With r2SCAN+rVV10, we obtain for Co2Rb5O4 (P-1) a largest single-site spin moment (m_max) of 2.345 μB.
With GGA-PBEsol, we obtain for the (11-20) face of Sc4GaC2Bi (P-6m2) (6.7 Å film) a specific surface energy of 1.39 J/m^2.
With vdW-DF-C09, we obtain for the (11-20) face of InYSe3 (R3c) (10.6 Å film) a conduction band minimum below the vacuum level of 4.69 eV.
With HSE, we obtain for Fe2RuCa2BaO9 (P3m1) a net magnetization of 0.80 μB/atom.
With r²SCAN, we obtain for TaNbV2Ni12 (Fmm2) a density of states within about 0.4 eV of the Fermi energy of 0.730 states/eV per atom and a mixing enthalpy with respect to Pmm2 TaVNi6 and Pmm2 NbVNi6 of -0.017 meV/atom.
Calculations on Mo substituting for Ta (site 2 of 2) in SrTa4O11 (P6322) (1 in 8) with GGA-PBEsol (remark: doubtful) yield a theoretical largest eigenvalue gap in the neighborhood of the Fermi level of 1.791 eV.
With PET-OMAD-S (machine-learned potential), we obtain for a neutral vanadium-on-titanium antisite defect in V3Ti (Fm-3m) (32-atom cell, V-rich) a ΔEf of -0.03 eV.
With r2SCAN+rVV10, we obtain for Au substituting for Ge in GeClBr (Pmn21) (1 in 8) a unit cell dimension a of 3.832 Å, a unit-cell parameter b of 6.876 Å, a unit cell dimension c of 6.506 Å, an average distance from the impurity site to the 6 nearest atoms of 2.883 Å and a per-atom volume change ΔV/V0 of -1.987 %.
Calculations on ordered In0.2Ga0.8Sb (I-4) with MACE-MPA-0 (machine-learned potential) (remark: without LO-TO splitting) yield a highest Γ-point phonon frequency of 198 cm^-1.
Calculations on HfTiAu8Zn6 (Cmmm) with r²SCAN yield a Hf–neighbour distance averaged over the 12 closest atoms of 2.932 Å.
With GGA-PBEsol, we obtain for a (0001) film of Mg6Ir2Rh (about 8 Å thick (on the ordered crystal's own axes)) a density of states within about 0.2 eV of the Fermi energy of 0.415 states/eV per atom.
Calculations on TiNbMoCo (F-43m) with AM05 yield a density of states within about 0.4 eV of the Fermi energy of 0.711 states/eV per atom.